Calculated properties

PBEsol+D3(BJ) gives CH3Cl3Sn (space group Pnma) an average electron effective mass of 0.80 mₑ. PBEsol predicts that LaAlSe3 (space group Pm-3m) has a density of states within about 0.2 eV of the Fermi energy of 0.199 states/eV per atom, a Hill-averaged shear modulus GH of 37.07 GPa, a polycrystalline Young's modulus (Hill) of 95.34 GPa, a C11 of 125.7 GPa, a C12 of 48.53 GPa and a C44 of 36.10 GPa. r2SCAN gives Fe2 Mn1 (space group C2/m) (uniaxial strain ε = +1.5% along [010]) a density of states within about 0.4 eV of the Fermi energy of 0.884 states/eV per atom and a maximum local spin moment of 2.299 μB. r2SCAN-L predicts that Cr4SnS8 (space group F-43m) (spins parallel) has a calculated energy band gap of 0.0 eV. PET-OMat-S (machine-learned potential) gives Sc5Cu4Al (space group P4/mmm) (remark: without LO-TO splitting) a highest optical phonon frequency at Γ of 275 cm-1. GAM gives Co1 Pt1 Ti1 Zn1 (space group F4̄3m) (cell parameters taken from TiCoNiZn) a density of states within about 0.2 eV of the Fermi energy of 0.447 states/eV per atom, a mean magnitude of the group velocity on the Fermi surface of 3.205 10⁵ m/s, a spin polarization near the Fermi level of 58.08 %, a Hill-averaged shear modulus GH of 94.08 GPa, a polycrystalline Young's modulus (Hill) of 250.3 GPa and a C11 of 305.4 GPa. PBEsol predicts that N2 Te1 Zr2 (space group Immm) has a ΔEf of -1.5 eV per atom. r2SCAN predicts that Be4 Te5 Zn1 (space group I4̄m2) has a hole effective mass (harmonic mean over directions) of 0.310 mₑ.